First-principles data

Crystal	Case	Functional	Remark	Result
OH-terminated amorphous SiO2 (4.1 OH nm⁻²)	tricarbonyl(trimethylenemethane)ruthenium adsorbed on a full inhibitor layer of trimethoxy(propyl)silane (bound by Si(nPr)(OMe)3 + H* → SiC5H13O2* + CH4O; 2.8 per nm²), less one molecule per cell,, 1.45 nm² of surface per supercell	transition-state theory on ωB97M-V//r²SCAN+rVV10	not checked against measurements; one patch of a glass that a learned potential made; the slab has a lower form; with estimated vibrations	Arrhenius activation energy E_a,des for desorption of the intact molecule, T = 250 °C 0.76 eV; log10 of the rate constant for non-dissociative desorption in s⁻¹ at 150 °C 8.4; log10 of the rate constant for non-dissociative desorption in s⁻¹ at 250 °C 10.2; log10 of the rate constant for non-dissociative desorption in s⁻¹ at 350 °C 11.4
amorphous Ta2O5 with 4.7 OH per nm²	MoO2Cl2 adsorbed on a full inhibitor layer of ethanol (bound by EtOH + OH* → C2H5O* + H2O; 4.7 per nm²), 1.27 nm² cell	transition-state theory on optB88-vdW//r²SCAN+rVV10	not checked against measurements; one patch of a glass that a learned potential made; the slab has a lower form; with estimated vibrations	Arrhenius activation energy E_a,des for desorption of the intact molecule, T = 400 °C 0.89 eV; log10 of the rate constant for non-dissociative desorption in s⁻¹ at 250 °C 10.3; log10 of the rate constant for non-dissociative desorption in s⁻¹ at 400 °C 12.2
bare Cu(111)	(cyclopentadienyl)tris(dimethylamido)hafnium adsorbed on a full inhibitor layer of trichloro(propyl)silane (bound by Si(nPr)Cl3 → SiC3H7Cl2* + Cl*; 2.0 per nm²), less one molecule per cell,, 1.48 nm² cell	transition-state theory on optB88-vdW//r²SCAN+rVV10	not checked against measurements; the inhibitors move aside, over an unknown barrier; with estimated vibrations	Arrhenius activation energy E_a,des for desorption of the intact molecule, T = 250 °C 1.57 eV; log10 of the rate constant for non-dissociative desorption in s⁻¹ at 150 °C 0.4; log10 of the rate constant for non-dissociative desorption in s⁻¹ at 250 °C 4.0; log10 of the rate constant for non-dissociative desorption in s⁻¹ at 350 °C 6.4
OH-terminated amorphous HfO2 (6.7 OH nm⁻²)	methoxo(methyl)bis(methylcyclopentadienyl)hafnium adsorbed on a full inhibitor layer of bis(dimethylamino)dimethylsilane (bound by SiMe2(NMe2)2 + H* → SiC4H12N* + C2H7N; 1.7 per nm²), less one molecule per cell,, 1.19 nm² of surface per supercell	transition-state theory on r²SCAN+rVV10	not checked against measurements; one patch of a glass that a learned potential made; with estimated vibrations	Arrhenius activation energy E_a,des for desorption of the intact molecule, T = 250 °C 1.28 eV; base-10 logarithm of the Arrhenius A factor for non-dissociative desorption in s⁻¹ at 250 °C 18.8; log10 of the rate constant for non-dissociative desorption in s⁻¹ at 150 °C 3.4; log10 of the rate constant for non-dissociative desorption in s⁻¹ at 250 °C 6.4; log10 of the rate constant for non-dissociative desorption in s⁻¹ at 350 °C 8.3
bare Ru(0001)	tetrakis(dimethylamido)hafnium adsorbed on a full inhibitor layer of (dimethylamino)trimethylsilane (bound by SiMe3(NMe2) → SiC5H14N* + ½ H2; 1.9 per nm²), less one molecule per cell,, 1.57 nm² cell	transition-state theory on r²SCAN+rVV10	not checked against measurements; with estimated vibrations	Arrhenius activation energy E_a,des for desorption of the intact molecule, T = 250 °C 2.31 eV; base-10 logarithm of the Arrhenius A factor for non-dissociative desorption in s⁻¹ at 250 °C 23.6; log10 of the rate constant for non-dissociative desorption in s⁻¹ at 150 °C -3.9; log10 of the rate constant for non-dissociative desorption in s⁻¹ at 250 °C 1.4; log10 of the rate constant for non-dissociative desorption in s⁻¹ at 350 °C 4.9
AlN(0001), with NH2 on three in four of the top Al atoms and NH3 on the rest	(1-ethyl-1,4-cyclohexadiene)(ethylbenzene)ruthenium adsorbed, 1.00 nm² cell	transition-state theory on rev-vdW-DF2//r²SCAN+rVV10	not checked against measurements; crowded by its periodic images; the polar slab has an unscreened field	Arrhenius activation energy E_a,des for desorption of the intact molecule, T = 250 °C 0.71 eV; log10 of the rate constant for non-dissociative desorption in s⁻¹ at 150 °C 9.7; log10 of the rate constant for non-dissociative desorption in s⁻¹ at 250 °C 11.4; log10 of the rate constant for non-dissociative desorption in s⁻¹ at 350 °C 12.4
clean rhodium (111) surface	H2 adsorbed, 0.99 nm² of surface per supercell	transition-state theory on optB88-vdW//r²SCAN+rVV10	not checked against measurements; its electronic state is in doubt; r2SCAN+rVV10's magnetism here may be an artefact; the adsorbed molecule has a nearly broken bond	Arrhenius activation energy E_a,des for desorption of the intact molecule, T = 250 °C 0.32 eV; log10 of the rate constant for non-dissociative desorption in s⁻¹ at 150 °C 10.2; log10 of the rate constant for non-dissociative desorption in s⁻¹ at 250 °C 11.0; log10 of the rate constant for non-dissociative desorption in s⁻¹ at 350 °C 11.5; log10 of the rate constant for non-dissociative desorption in s⁻¹ at 450 °C 11.8
a-Si3N4 surface bearing 4.3 NH2 groups and 4.3 NH groups per nm²	bis(ethylcyclopentadienyl)ruthenium adsorbed on a full inhibitor layer of methanesulfonic acid (bound by MeSO3H + NH2* → CH3SO3* + NH3; 3.4 per nm²), less one molecule per cell,, 1.16 nm² of surface per supercell	transition-state theory on optB88-vdW//r²SCAN+rVV10	not checked against measurements; one patch of a glass that a learned potential made; the slab has a lower form; with estimated vibrations	Arrhenius activation energy E_a,des for desorption of the intact molecule, T = 250 °C 1.01 eV; log10 of the rate constant for non-dissociative desorption in s⁻¹ at 150 °C 6.1; log10 of the rate constant for non-dissociative desorption in s⁻¹ at 250 °C 8.5; log10 of the rate constant for non-dissociative desorption in s⁻¹ at 350 °C 10.0
bare TiN(100)	MoO2Cl2 adsorbed on a full inhibitor layer of acetylacetone (enol) (bound by Hacac → C5H7O2* + ½ H2; 3.4 per nm²), 1.78 nm² cell	transition-state theory on rev-vdW-DF2//r²SCAN+rVV10	not checked against measurements; the adsorbed precursor is ionized, so this holds only at about one per cell; with estimated vibrations	Arrhenius activation energy E_a,des for desorption of the intact molecule, T = 400 °C 0.73 eV; log10 of the rate constant for non-dissociative desorption in s⁻¹ at 250 °C 9.3; log10 of the rate constant for non-dissociative desorption in s⁻¹ at 400 °C 11.0; log10 of the rate constant for non-dissociative desorption in s⁻¹ at 550 °C 11.9
bare NiSi(010) surface, indexed in Pnma with b as the shortest axis	HfCl4 adsorbed on a full inhibitor layer of aniline (bound by aniline → C6H6N* + H*; 2.7 per nm²), less one molecule per cell,, 1.13 nm² of surface per supercell	transition-state theory on rev-vdW-DF2//r²SCAN+rVV10	not checked against measurements; the slab has a lower form; with estimated vibrations	Arrhenius activation energy E_a,des for desorption of the intact molecule, T = 250 °C 1.11 eV; log10 of the rate constant for non-dissociative desorption in s⁻¹ at 150 °C 4.8; log10 of the rate constant for non-dissociative desorption in s⁻¹ at 250 °C 7.3; log10 of the rate constant for non-dissociative desorption in s⁻¹ at 350 °C 9.0
OH-terminated amorphous Al2O3 (7.2 OH nm⁻²)	bis(ethylbenzene)molybdenum adsorbed on a full inhibitor layer of bis(dimethylamino)dimethylsilane (bound by SiMe2(NMe2)2 + H* → SiC4H12N* + C2H7N; 1.8 per nm²), less one molecule per cell,, 1.11 nm² of surface per supercell	transition-state theory on r²SCAN+rVV10	not checked against measurements; crowded by its periodic images; one patch of a glass that a learned potential made; the slab has a lower form; with estimated vibrations	Arrhenius activation energy E_a,des for desorption of the intact molecule, T = 250 °C 1.23 eV; base-10 logarithm of the Arrhenius A factor for non-dissociative desorption in s⁻¹ at 250 °C 18.4; log10 of the rate constant for non-dissociative desorption in s⁻¹ at 150 °C 3.8; log10 of the rate constant for non-dissociative desorption in s⁻¹ at 250 °C 6.6; log10 of the rate constant for non-dissociative desorption in s⁻¹ at 350 °C 8.5
bare Co(0001)	bis(ethylcyclopentadienyl)ruthenium adsorbed on a full inhibitor layer of 3-hexyne (bound by hexyne → C6H9* + ½ H2; 3.4 per nm²), 1.47 nm² cell	transition-state theory on r²SCAN+rVV10	not checked against measurements; with estimated vibrations	Arrhenius activation energy E_a,des for desorption of the intact molecule, T = 250 °C 0.63 eV; base-10 logarithm of the Arrhenius A factor for non-dissociative desorption in s⁻¹ at 250 °C 18.2; log10 of the rate constant for non-dissociative desorption in s⁻¹ at 150 °C 10.7; log10 of the rate constant for non-dissociative desorption in s⁻¹ at 250 °C 12.2
clean tungsten (110) surface	tetrakis(dimethylamido)hafnium adsorbed on a full inhibitor layer of 1,3-diisopropylimidazol-2-ylidene (bound by IiPr → C9H15N2* + ½ H2; 1.3 per nm²), less one molecule per cell,, 1.48 nm² of surface per supercell	transition-state theory on optB88-vdW//r²SCAN+rVV10	not checked against measurements; its electronic state is in doubt; with estimated vibrations	Arrhenius activation energy E_a,des for desorption of the intact molecule, T = 250 °C 2.56 eV; log10 of the rate constant for non-dissociative desorption in s⁻¹ at 150 °C -6.8; log10 of the rate constant for non-dissociative desorption in s⁻¹ at 250 °C -1.0; log10 of the rate constant for non-dissociative desorption in s⁻¹ at 350 °C 3.0
clean molybdenum (110) surface	MoO2Cl2 adsorbed on a full inhibitor layer of pivalic acid (bound by tBuCOOH → C5H9O* + O* + ½ H2; 2.6 per nm²), less one molecule per cell,, 1.54 nm² of surface per supercell	transition-state theory on rev-vdW-DF2//r²SCAN+rVV10	not checked against measurements; with estimated vibrations	Arrhenius activation energy E_a,des for desorption of the intact molecule, T = 400 °C 3.67 eV; log10 of the rate constant for non-dissociative desorption in s⁻¹ at 250 °C -17.2; log10 of the rate constant for non-dissociative desorption in s⁻¹ at 400 °C -9.3; log10 of the rate constant for non-dissociative desorption in s⁻¹ at 550 °C -4.3
wurtzite CoO(0001) with 5.7 bridging OH per nm² (a model of cobalt's native oxide)	Mo(CO)6 adsorbed, 1.40 nm² cell	transition-state theory on r²SCAN+rVV10	not checked against measurements	Arrhenius activation energy E_a,des for desorption of the intact molecule, T = 250 °C 0.53 eV; base-10 logarithm of the Arrhenius A factor for non-dissociative desorption in s⁻¹ at 250 °C 16.7; log10 of the rate constant for non-dissociative desorption in s⁻¹ at 150 °C 10.4; log10 of the rate constant for non-dissociative desorption in s⁻¹ at 250 °C 11.6; log10 of the rate constant for non-dissociative desorption in s⁻¹ at 350 °C 12.4; log10 of the rate constant for non-dissociative desorption in s⁻¹ at 450 °C 13.0
hydroxylated m-ZrO2(-111) with 4.5 bridging OH/nm²	tricarbonyl(trimethylenemethane)ruthenium adsorbed on a full inhibitor layer of butylphosphonic acid (bound by BuPO3H2 + OH* → PC4H10O3* + H2O; 4.5 per nm²), less one molecule per cell,, 1.33 nm² of surface per supercell	transition-state theory on optB88-vdW//r²SCAN+rVV10	not checked against measurements; the reference layer relaxed to a lower form; with estimated vibrations	Arrhenius activation energy E_a,des for desorption of the intact molecule, T = 250 °C 0.66 eV; log10 of the rate constant for non-dissociative desorption in s⁻¹ at 150 °C 9.7; log10 of the rate constant for non-dissociative desorption in s⁻¹ at 250 °C 11.2; log10 of the rate constant for non-dissociative desorption in s⁻¹ at 350 °C 12.2
amorphous TiO2 with 4.1 OH per nm²	MoF6 adsorbed, 1.46 nm² cell	transition-state theory on ωB97M-V//r²SCAN+rVV10	not checked against measurements; one patch of a glass that a learned potential made	Arrhenius activation energy E_a,des for desorption of the intact molecule, T = 250 °C 0.84 eV; log10 of the rate constant for non-dissociative desorption in s⁻¹ at 150 °C 8.1; log10 of the rate constant for non-dissociative desorption in s⁻¹ at 250 °C 10.0; log10 of the rate constant for non-dissociative desorption in s⁻¹ at 350 °C 11.3; log10 of the rate constant for non-dissociative desorption in s⁻¹ at 450 °C 12.2
OH-terminated amorphous InGaZnO4 (6.9 OH nm⁻²)	(dimethylamino)trimethylsilane adsorbed, 1.16 nm² of surface per supercell	transition-state theory on r²SCAN+rVV10	not checked against measurements; one patch of a glass that a learned potential made; the slab has a lower form	Arrhenius activation energy E_a,des for desorption of the intact molecule, T = 250 °C 0.93 eV; base-10 logarithm of the Arrhenius A factor for non-dissociative desorption in s⁻¹ at 250 °C 19.3; log10 of the rate constant for non-dissociative desorption in s⁻¹ at 150 °C 8.2; log10 of the rate constant for non-dissociative desorption in s⁻¹ at 250 °C 10.4; log10 of the rate constant for non-dissociative desorption in s⁻¹ at 350 °C 11.8; log10 of the rate constant for non-dissociative desorption in s⁻¹ at 450 °C 12.8